Calculated properties

TlSe-type In0.5Ga0.5Te, Ni_In, 1 in 8 by r²SCAN (remark: doubtful: the cell's symmetry or starting geometry may have kept it from a lower structure) -> average bond length at the dopant site (10 nearest neighbors) 3.392 Å